First-principles data

formula	symmetry	case	method	result
MoPt2-type VPt2	Immm	(010) surface, 3.8 Å film	PBE	average nearest-neighbour interatomic distance 2.573 angstrom; slab thickness d between the centres of the outermost atoms 2.445 angstrom; smallest interatomic separation 2.573 angstrom
C49 TiSi₂	-	(110) surface plane, 10.3 Å slab	PBE	average nearest-neighbour interatomic distance 2.484 angstrom; slab thickness d between the centres of the outermost atoms 9.181 angstrom; smallest interatomic separation 2.403 angstrom
In₃As₂Sb	P3m1	(112̄0) surface plane, 6.6 Å slab	PBEsol	average nearest-neighbour interatomic distance 2.665 angstrom; slab thickness d between the centres of the outermost atoms 5.238 angstrom; smallest interatomic separation 2.617 angstrom
orthorhombic MgGeN₂	-	(100) surface plane, 11.0 Å slab	PBEsol	average nearest-neighbour interatomic distance 1.867 angstrom; slab thickness d between the centres of the outermost atoms 9.366 angstrom; smallest interatomic separation 1.757 angstrom
Ga₂SeS	P3m1	2D form, 1L	PBE+D3(BJ)	average nearest-neighbour interatomic distance 2.410 angstrom; thickness t measured between outermost atomic centres 4.726 angstrom; a-axis length 3.679 angstrom
AgNiIn	I4mm	(100) surface plane, 4.7 Å slab	PBEsol	average nearest-neighbour interatomic distance 2.606 angstrom; slab thickness d between the centres of the outermost atoms 3.616 angstrom; smallest interatomic separation 2.459 angstrom
w-BN	P63mc	(10-10) surface, 11.1 Å film	PBE	average nearest-neighbour interatomic distance 1.515 angstrom; slab thickness d between the centres of the outermost atoms 9.474 angstrom; smallest interatomic separation 1.393 angstrom
SnPtTe4	-	(110) film, about 11 Å thick ({100} on the underlying cubic axes), with Ti for the outermost Pt	PBEsol	average nearest-neighbour interatomic distance 2.708 angstrom; thickness t measured between outermost atomic centres 8.925 angstrom; distance from a substituted site to the nearest host atom in the film 2.605 angstrom
TaTiAl₈	P2/m	(110) surface plane, 5.1 Å slab	PBE	average nearest-neighbour interatomic distance 2.611 angstrom; slab thickness d between the centres of the outermost atoms 3.934 angstrom; smallest interatomic separation 2.574 angstrom
MgZnBr₄	C2/m	2D form, 3-layer	PBE+D3(BJ)	average nearest-neighbour interatomic distance 2.640 angstrom; thickness t measured between outermost atomic centres 15.59 angstrom; average interlayer spacing 6.281 angstrom
orthorhombic PtSi	Pnma	(010) surface, 7.3 Å film	PBE	average nearest-neighbour interatomic distance 2.390 angstrom; slab thickness d between the centres of the outermost atoms 5.401 angstrom; smallest interatomic separation 2.362 angstrom
AgRu	P6̄m2	(112̄0) surface plane, 4.0 Å slab	PBEsol	average nearest-neighbour interatomic distance 2.532 angstrom; slab thickness d between the centres of the outermost atoms 2.874 angstrom; smallest interatomic separation 2.251 angstrom
Ge₃N₄	-	(0001)-oriented film, about 8 Å thick, with antimony in place of the outermost nitrogen	PBE	average nearest-neighbour interatomic distance 1.924 angstrom; thickness t measured between outermost atomic centres 9.047 angstrom; distance from a substituted site to the nearest host atom in the film 3.035 angstrom
WRuO₄	-	(100)-oriented film, ~10 Å slab cut parallel to {110} of the tetragonal parent structure, with Se occupying the outermost O sites	PBE	average nearest-neighbour interatomic distance 1.999 angstrom; thickness t measured between outermost atomic centres 11.17 angstrom; distance from a substituted site to the nearest host atom in the film 2.377 angstrom
2H-WTe₂	-	2D form, 3-layer	rev-vdW-DF2	average nearest-neighbour interatomic distance 2.736 angstrom; thickness t measured between outermost atomic centres 17.73 angstrom
rutile WO₂	-	(001) surface plane, 6.8 Å slab	PBE	average nearest-neighbour interatomic distance 1.942 angstrom; slab thickness d between the centres of the outermost atoms 5.231 angstrom; smallest interatomic separation 1.910 angstrom
MgZnF₄	P4̄2₁m	(100) surface plane, 4.7 Å slab	PBE	average nearest-neighbour interatomic distance 1.953 angstrom; slab thickness d between the centres of the outermost atoms 4.354 angstrom; smallest interatomic separation 1.933 angstrom
rock-salt YSb	-	(001) surface plane, 12.2 Å slab	PBEsol	average nearest-neighbour interatomic distance 3.020 angstrom; slab thickness d between the centres of the outermost atoms 9.432 angstrom; smallest interatomic separation 2.979 angstrom
Ta₂S₅	Pmmn	(010) surface plane, 15.0 Å slab	PBEsol	average nearest-neighbour interatomic distance 2.267 angstrom; slab thickness d between the centres of the outermost atoms 13.15 angstrom; smallest interatomic separation 2.165 angstrom
hexagonal WN	P6̄m2	(112̄0) surface plane, 8.5 Å slab	PBEsol	average nearest-neighbour interatomic distance 2.119 angstrom; slab thickness d between the centres of the outermost atoms 6.973 angstrom; smallest interatomic separation 2.080 angstrom
ThCo₂Si₂	I4/mmm	(100) surface plane, 8.0 Å slab	PBEsol	average nearest-neighbour interatomic distance 2.354 angstrom; slab thickness d between the centres of the outermost atoms 6.200 angstrom; smallest interatomic separation 2.183 angstrom
hexagonal CdSe	-	(112̄0) surface plane, 6.4 Å slab	PBEsol	average nearest-neighbour interatomic distance 2.589 angstrom; slab thickness d between the centres of the outermost atoms 4.633 angstrom; smallest interatomic separation 2.565 angstrom
TaSi₂C₂Sn	P3m1	(112̄0) surface plane, 9.3 Å slab	PBE	average nearest-neighbour interatomic distance 2.038 angstrom; slab thickness d between the centres of the outermost atoms 8.634 angstrom; smallest interatomic separation 1.777 angstrom
Al₂GaAs₃	Imm2	(010) surface plane, 18.3 Å slab	r2SCAN	average nearest-neighbour interatomic distance 2.445 angstrom; slab thickness d between the centres of the outermost atoms 16.52 angstrom; smallest interatomic separation 2.419 angstrom
TiSnS₂Se₂	C2/m	2D form, 1L	PBE+D3(BJ)	average nearest-neighbour interatomic distance 2.526 angstrom; thickness t measured between outermost atomic centres 3.279 angstrom; a-axis length 3.523 angstrom; b 6.424 angstrom
PtPdSi	C2/m	(100) surface plane, 6.5 Å slab	PBEsol	average nearest-neighbour interatomic distance 2.396 angstrom; slab thickness d between the centres of the outermost atoms 4.538 angstrom; smallest interatomic separation 2.352 angstrom
SnS	Pnma	(010) surface plane, 6.0 Å slab	PBEsol	average nearest-neighbour interatomic distance 2.502 angstrom; slab thickness d between the centres of the outermost atoms 3.701 angstrom; smallest interatomic separation 2.431 angstrom
HfSnN₂Cl₂	-	2D form	PBEsol	average nearest-neighbour interatomic distance 2.292 angstrom; thickness t measured between outermost atomic centres 6.405 angstrom; a-axis length 3.474 angstrom; b 6.326 angstrom; avg. distance from Hf to its 4 NNs 2.156 angstrom
rhombohedral graphite (C)	R3̄m	2D form, 2-layer	rVV10	average nearest-neighbour interatomic distance 1.426 angstrom; thickness t measured between outermost atomic centres 3.408 angstrom; average interlayer spacing 3.407 angstrom
CdHgZnS₃	P3m1	(112̄0) surface plane, 6.0 Å slab	PBEsol	average nearest-neighbour interatomic distance 2.379 angstrom; slab thickness d between the centres of the outermost atoms 4.548 angstrom; smallest interatomic separation 2.248 angstrom
Ca₂AgZn	Amm2	(010) surface plane, 6.1 Å slab	PBEsol	average nearest-neighbour interatomic distance 2.858 angstrom; slab thickness d between the centres of the outermost atoms 4.130 angstrom; smallest interatomic separation 2.614 angstrom
LiNiOS	R3m	(11-20) surface, 9.1 Å film	PBEsol	average nearest-neighbour interatomic distance 1.963 angstrom; slab thickness d between the centres of the outermost atoms 7.607 angstrom; smallest interatomic separation 1.828 angstrom